{"formula": "calcium magnesium metasilicate diopside", "case": "holes", "xc": "HSE06+SOC", "Seebeck coefficient α for a doping density of 1e+18/cm³ at 900 K [μV K⁻¹]": 829, "Seebeck coefficient α for a doping density of 1e+19/cm³ at 900 K [μV K⁻¹]": 630, "Seebeck coefficient α for a doping density of 1e+20/cm³ at 900 K [μV K⁻¹]": 432, "Seebeck coefficient α for a doping density of 1e+21/cm³ at 900 K [μV K⁻¹]": 236}
{"formula": "BiInS3", "sg": "#11", "case": "electrons", "xc": "HSE06+SOC", "Seebeck coefficient α for a doping density of 1e+18/cm³ at 900 K [μV K⁻¹]": -566, "Seebeck coefficient α for a doping density of 1e+19/cm³ at 900 K [μV K⁻¹]": -371, "Seebeck coefficient α for a doping density of 1e+20/cm³ at 900 K [μV K⁻¹]": -190, "Seebeck coefficient α for a doping density of 1e+21/cm³ at 900 K [μV K⁻¹]": -55}
{"formula": "Ag2In2SeS3", "sg": "#5", "case": "holes", "xc": "r2SCAN+SOC", "remark": "The undoped crystal's own electrons and holes change the coefficient by 10 μV/K or more up to 10¹⁹ per cm³ at 900 K, and the second set's often at heavier doping and lower temperature too. Those values hang on the gap, and on giving electrons and holes the same relaxation time. r2SCAN usually makes a gap too narrow. HSE06 gives these bands a gap of 1.36 eV", "Seebeck coefficient α for a doping density of 1e+18/cm³ at 900 K [μV K⁻¹]": 131, "Seebeck coefficient α for a doping density of 1e+19/cm³ at 900 K [μV K⁻¹]": 507, "Seebeck coefficient α for a doping density of 1e+20/cm³ at 900 K [μV K⁻¹]": 328, "Seebeck coefficient α for a doping density of 1e+21/cm³ at 900 K [μV K⁻¹]": 162}
{"formula": "KSb2(PO4)(SO4)2", "sg": "#2", "case": "holes", "xc": "HSE06+SOC", "Seebeck coefficient α for a doping density of 1e+18/cm³ at 900 K [μV K⁻¹]": 784, "Seebeck coefficient α for a doping density of 1e+19/cm³ at 900 K [μV K⁻¹]": 585, "Seebeck coefficient α for a doping density of 1e+20/cm³ at 900 K [μV K⁻¹]": 387, "Seebeck coefficient α for a doping density of 1e+21/cm³ at 900 K [μV K⁻¹]": 187}
{"formula": "BaZr2O5", "sg": "C2/m", "case": "holes", "xc": "HSE06+SOC", "Seebeck coefficient α for a doping density of 1e+18/cm³ at 900 K [μV K⁻¹]": 746, "Seebeck coefficient α for a doping density of 1e+19/cm³ at 900 K [μV K⁻¹]": 548, "Seebeck coefficient α for a doping density of 1e+20/cm³ at 900 K [μV K⁻¹]": 350, "Seebeck coefficient α for a doping density of 1e+21/cm³ at 900 K [μV K⁻¹]": 156}
{"formula": "SrCa3Ge2", "sg": "#26", "case": "electrons", "xc": "HSE06+SOC", "Seebeck coefficient α for a doping density of 1e+18/cm³ at 900 K [μV K⁻¹]": -458, "Seebeck coefficient α for a doping density of 1e+19/cm³ at 900 K [μV K⁻¹]": -363, "Seebeck coefficient α for a doping density of 1e+20/cm³ at 900 K [μV K⁻¹]": -203, "Seebeck coefficient α for a doping density of 1e+21/cm³ at 900 K [μV K⁻¹]": -106}
{"formula": "ZnScRhO4", "sg": "#74", "case": "holes", "xc": "r2SCAN+SOC", "remark": "The undoped crystal's own electrons and holes change the coefficient by 10 μV/K or more up to 10¹⁸ per cm³ at 900 K, and the second set's often at heavier doping and lower temperature too. Those values hang on the gap, and on giving electrons and holes the same relaxation time. r2SCAN usually makes a gap too narrow. HSE06 gives these bands a gap of 2.66 eV", "Seebeck coefficient α for a doping density of 1e+18/cm³ at 900 K [μV K⁻¹]": 684, "Seebeck coefficient α for a doping density of 1e+19/cm³ at 900 K [μV K⁻¹]": 575, "Seebeck coefficient α for a doping density of 1e+20/cm³ at 900 K [μV K⁻¹]": 379, "Seebeck coefficient α for a doping density of 1e+21/cm³ at 900 K [μV K⁻¹]": 194}
{"formula": "Tm2O2(CN2)", "sg": "#164", "case": "holes", "xc": "HSE06", "Seebeck coefficient α for a doping density of 1e+18/cm³ at 900 K [μV K⁻¹]": 819, "Seebeck coefficient α for a doping density of 1e+19/cm³ at 900 K [μV K⁻¹]": 621, "Seebeck coefficient α for a doping density of 1e+20/cm³ at 900 K [μV K⁻¹]": 422, "Seebeck coefficient α for a doping density of 1e+21/cm³ at 900 K [μV K⁻¹]": 226}
{"formula": "Mg2SnSiN4", "sg": "#121", "case": "holes", "xc": "HSE06+SOC", "Seebeck coefficient α for a doping density of 1e+18/cm³ at 900 K [μV K⁻¹]": 730, "Seebeck coefficient α for a doping density of 1e+19/cm³ at 900 K [μV K⁻¹]": 532, "Seebeck coefficient α for a doping density of 1e+20/cm³ at 900 K [μV K⁻¹]": 334, "Seebeck coefficient α for a doping density of 1e+21/cm³ at 900 K [μV K⁻¹]": 142}
{"formula": "Cu2ZnSiSe4 (copper zinc silicon selenide)", "sg": "#121", "case": "holes", "xc": "r2SCAN+SOC", "remark": "The undoped crystal's own electrons and holes change the coefficient by 10 μV/K or more up to 10¹⁸ per cm³ at 900 K, and the second set's often at heavier doping and lower temperature too. Those values hang on the gap, and on giving electrons and holes the same relaxation time. r2SCAN usually makes a gap too narrow. HSE06 gives these bands a gap of 1.50 eV", "Seebeck coefficient α for a doping density of 1e+18/cm³ at 900 K [μV K⁻¹]": 274, "Seebeck coefficient α for a doping density of 1e+19/cm³ at 900 K [μV K⁻¹]": 530, "Seebeck coefficient α for a doping density of 1e+20/cm³ at 900 K [μV K⁻¹]": 345, "Seebeck coefficient α for a doping density of 1e+21/cm³ at 900 K [μV K⁻¹]": 178}
{"formula": "Cd(H2PO3)2·H2O", "sg": "#2", "case": "holes", "xc": "r2SCAN+SOC", "Seebeck coefficient α for a doping density of 1e+18/cm³ at 900 K [μV K⁻¹]": 832, "Seebeck coefficient α for a doping density of 1e+19/cm³ at 900 K [μV K⁻¹]": 634, "Seebeck coefficient α for a doping density of 1e+20/cm³ at 900 K [μV K⁻¹]": 436, "Seebeck coefficient α for a doping density of 1e+21/cm³ at 900 K [μV K⁻¹]": 241}
{"formula": "Sr2GeSe2S2", "sg": "#40", "case": "electrons", "xc": "r2SCAN+SOC", "Seebeck coefficient α for a doping density of 1e+18/cm³ at 900 K [μV K⁻¹]": -564, "Seebeck coefficient α for a doping density of 1e+19/cm³ at 900 K [μV K⁻¹]": -367, "Seebeck coefficient α for a doping density of 1e+20/cm³ at 900 K [μV K⁻¹]": -181, "Seebeck coefficient α for a doping density of 1e+21/cm³ at 900 K [μV K⁻¹]": -44}
{"formula": "Rb2UO2Cl4·2H2O", "sg": "#2", "case": "electrons", "xc": "HSE06+SOC", "remark": "The electrons are so heavy that they may hop rather than move in bands, which the calculation assumes", "Seebeck coefficient α for a doping density of 1e+18/cm³ at 900 K [μV K⁻¹]": -770, "Seebeck coefficient α for a doping density of 1e+19/cm³ at 900 K [μV K⁻¹]": -571, "Seebeck coefficient α for a doping density of 1e+20/cm³ at 900 K [μV K⁻¹]": -372, "Seebeck coefficient α for a doping density of 1e+21/cm³ at 900 K [μV K⁻¹]": -164}
{"formula": "SnP2O7 (tin(IV) pyrophosphate)", "sg": "#2", "case": "electrons", "xc": "HSE06+SOC", "Seebeck coefficient α for a doping density of 1e+18/cm³ at 900 K [μV K⁻¹]": -583, "Seebeck coefficient α for a doping density of 1e+19/cm³ at 900 K [μV K⁻¹]": -385, "Seebeck coefficient α for a doping density of 1e+20/cm³ at 900 K [μV K⁻¹]": -197, "Seebeck coefficient α for a doping density of 1e+21/cm³ at 900 K [μV K⁻¹]": -52}
{"formula": "MgBeTe2", "sg": "#115", "case": "holes", "xc": "r2SCAN+SOC", "Seebeck coefficient α for a doping density of 1e+18/cm³ at 900 K [μV K⁻¹]": 650, "Seebeck coefficient α for a doping density of 1e+19/cm³ at 900 K [μV K⁻¹]": 453, "Seebeck coefficient α for a doping density of 1e+20/cm³ at 900 K [μV K⁻¹]": 270, "Seebeck coefficient α for a doping density of 1e+21/cm³ at 900 K [μV K⁻¹]": 125}
{"formula": "CaAl2TiO6", "sg": "C2/c", "case": "electrons", "xc": "HSE06+SOC", "remark": "The electrons are so heavy that they may hop rather than move in bands, which the calculation assumes", "Seebeck coefficient α for a doping density of 1e+18/cm³ at 900 K [μV K⁻¹]": -844, "Seebeck coefficient α for a doping density of 1e+19/cm³ at 900 K [μV K⁻¹]": -646, "Seebeck coefficient α for a doping density of 1e+20/cm³ at 900 K [μV K⁻¹]": -448, "Seebeck coefficient α for a doping density of 1e+21/cm³ at 900 K [μV K⁻¹]": -248}
{"formula": "LiTaO3 (lithium tantalate)", "sg": "#63", "case": "electrons", "xc": "HSE06+SOC", "Seebeck coefficient α for a doping density of 1e+18/cm³ at 900 K [μV K⁻¹]": -644, "Seebeck coefficient α for a doping density of 1e+19/cm³ at 900 K [μV K⁻¹]": -447, "Seebeck coefficient α for a doping density of 1e+20/cm³ at 900 K [μV K⁻¹]": -256, "Seebeck coefficient α for a doping density of 1e+21/cm³ at 900 K [μV K⁻¹]": -100}
{"formula": "Be4Si2O7(OH)2", "sg": "#36", "case": "holes", "xc": "HSE06+SOC", "Seebeck coefficient α for a doping density of 1e+18/cm³ at 900 K [μV K⁻¹]": 833, "Seebeck coefficient α for a doping density of 1e+19/cm³ at 900 K [μV K⁻¹]": 635, "Seebeck coefficient α for a doping density of 1e+20/cm³ at 900 K [μV K⁻¹]": 437, "Seebeck coefficient α for a doping density of 1e+21/cm³ at 900 K [μV K⁻¹]": 240}
{"formula": "CsCu2Cl3", "sg": "#63", "case": "electrons", "xc": "r2SCAN+SOC", "Seebeck coefficient α for a doping density of 1e+18/cm³ at 900 K [μV K⁻¹]": -525, "Seebeck coefficient α for a doping density of 1e+19/cm³ at 900 K [μV K⁻¹]": -329, "Seebeck coefficient α for a doping density of 1e+20/cm³ at 900 K [μV K⁻¹]": -149}
{"formula": "SrAg2Te2", "sg": "#164", "case": "electrons", "xc": "HSE06+SOC", "Seebeck coefficient α for a doping density of 1e+18/cm³ at 900 K [μV K⁻¹]": -396, "Seebeck coefficient α for a doping density of 1e+19/cm³ at 900 K [μV K⁻¹]": -209, "Seebeck coefficient α for a doping density of 1e+20/cm³ at 900 K [μV K⁻¹]": -87}
{"formula": "K2NiF4-type Ba2ZrO4", "case": "holes", "xc": "HSE06+SOC", "Seebeck coefficient α for a doping density of 1e+18/cm³ at 900 K [μV K⁻¹]": 834, "Seebeck coefficient α for a doping density of 1e+19/cm³ at 900 K [μV K⁻¹]": 636, "Seebeck coefficient α for a doping density of 1e+20/cm³ at 900 K [μV K⁻¹]": 438, "Seebeck coefficient α for a doping density of 1e+21/cm³ at 900 K [μV K⁻¹]": 242}
{"formula": "Ca3Si2P4", "sg": "P21/c", "case": "holes", "xc": "HSE06+SOC", "Seebeck coefficient α for a doping density of 1e+18/cm³ at 900 K [μV K⁻¹]": 598, "Seebeck coefficient α for a doping density of 1e+19/cm³ at 900 K [μV K⁻¹]": 400, "Seebeck coefficient α for a doping density of 1e+20/cm³ at 900 K [μV K⁻¹]": 212, "Seebeck coefficient α for a doping density of 1e+21/cm³ at 900 K [μV K⁻¹]": 88}
{"formula": "ZrTi2O6", "sg": "Cm", "case": "electrons", "xc": "r2SCAN+SOC", "Seebeck coefficient α for a doping density of 1e+18/cm³ at 900 K [μV K⁻¹]": -767, "Seebeck coefficient α for a doping density of 1e+19/cm³ at 900 K [μV K⁻¹]": -568, "Seebeck coefficient α for a doping density of 1e+20/cm³ at 900 K [μV K⁻¹]": -370, "Seebeck coefficient α for a doping density of 1e+21/cm³ at 900 K [μV K⁻¹]": -175}
{"formula": "RbCuC2", "sg": "P42/mmc", "case": "holes", "xc": "r2SCAN+SOC", "Seebeck coefficient α for a doping density of 1e+18/cm³ at 900 K [μV K⁻¹]": 841, "Seebeck coefficient α for a doping density of 1e+19/cm³ at 900 K [μV K⁻¹]": 643, "Seebeck coefficient α for a doping density of 1e+20/cm³ at 900 K [μV K⁻¹]": 444, "Seebeck coefficient α for a doping density of 1e+21/cm³ at 900 K [μV K⁻¹]": 245}
{"formula": "InSnSbSe", "sg": "#160", "case": "holes", "xc": "HSE06+SOC", "Seebeck coefficient α for a doping density of 1e+18/cm³ at 900 K [μV K⁻¹]": 21, "Seebeck coefficient α for a doping density of 1e+19/cm³ at 900 K [μV K⁻¹]": 26, "Seebeck coefficient α for a doping density of 1e+20/cm³ at 900 K [μV K⁻¹]": 65, "Seebeck coefficient α for a doping density of 1e+21/cm³ at 900 K [μV K⁻¹]": 64}
{"formula": "TeOF2", "sg": "#4", "case": "electrons", "xc": "HSE06+SOC", "Seebeck coefficient α for a doping density of 1e+18/cm³ at 900 K [μV K⁻¹]": -737, "Seebeck coefficient α for a doping density of 1e+19/cm³ at 900 K [μV K⁻¹]": -539, "Seebeck coefficient α for a doping density of 1e+20/cm³ at 900 K [μV K⁻¹]": -342, "Seebeck coefficient α for a doping density of 1e+21/cm³ at 900 K [μV K⁻¹]": -156}
{"formula": "AgGaO2 (silver gallium oxide)", "sg": "#33", "case": "holes", "xc": "HSE06+SOC", "remark": "The holes are so heavy that they may hop rather than move in bands, which the calculation assumes", "Seebeck coefficient α for a doping density of 1e+18/cm³ at 900 K [μV K⁻¹]": 879, "Seebeck coefficient α for a doping density of 1e+19/cm³ at 900 K [μV K⁻¹]": 682, "Seebeck coefficient α for a doping density of 1e+20/cm³ at 900 K [μV K⁻¹]": 484, "Seebeck coefficient α for a doping density of 1e+21/cm³ at 900 K [μV K⁻¹]": 286}
{"formula": "MgSn(PO4)2", "sg": "#12", "case": "holes", "xc": "r2SCAN+SOC", "Seebeck coefficient α for a doping density of 1e+18/cm³ at 900 K [μV K⁻¹]": 794, "Seebeck coefficient α for a doping density of 1e+19/cm³ at 900 K [μV K⁻¹]": 595, "Seebeck coefficient α for a doping density of 1e+20/cm³ at 900 K [μV K⁻¹]": 397, "Seebeck coefficient α for a doping density of 1e+21/cm³ at 900 K [μV K⁻¹]": 199}
{"formula": "KNaO", "sg": "#129", "case": "holes", "xc": "r2SCAN+SOC", "Seebeck coefficient α for a doping density of 1e+18/cm³ at 900 K [μV K⁻¹]": 929, "Seebeck coefficient α for a doping density of 1e+19/cm³ at 900 K [μV K⁻¹]": 731, "Seebeck coefficient α for a doping density of 1e+20/cm³ at 900 K [μV K⁻¹]": 533, "Seebeck coefficient α for a doping density of 1e+21/cm³ at 900 K [μV K⁻¹]": 337}
{"formula": "Y4AgBiS8", "sg": "#160", "case": "electrons", "xc": "r2SCAN+SOC", "Seebeck coefficient α for a doping density of 1e+18/cm³ at 900 K [μV K⁻¹]": -694, "Seebeck coefficient α for a doping density of 1e+19/cm³ at 900 K [μV K⁻¹]": -496, "Seebeck coefficient α for a doping density of 1e+20/cm³ at 900 K [μV K⁻¹]": -303, "Seebeck coefficient α for a doping density of 1e+21/cm³ at 900 K [μV K⁻¹]": -136}
{"formula": "Ca2Bi2Se5", "sg": "#164", "case": "electrons", "xc": "HSE06+SOC", "Seebeck coefficient α for a doping density of 1e+18/cm³ at 900 K [μV K⁻¹]": -405, "Seebeck coefficient α for a doping density of 1e+19/cm³ at 900 K [μV K⁻¹]": -324, "Seebeck coefficient α for a doping density of 1e+20/cm³ at 900 K [μV K⁻¹]": -162}
{"formula": "LiScSiO4", "sg": "#62", "case": "electrons", "xc": "HSE06+SOC", "Seebeck coefficient α for a doping density of 1e+18/cm³ at 900 K [μV K⁻¹]": -794, "Seebeck coefficient α for a doping density of 1e+19/cm³ at 900 K [μV K⁻¹]": -596, "Seebeck coefficient α for a doping density of 1e+20/cm³ at 900 K [μV K⁻¹]": -400, "Seebeck coefficient α for a doping density of 1e+21/cm³ at 900 K [μV K⁻¹]": -216}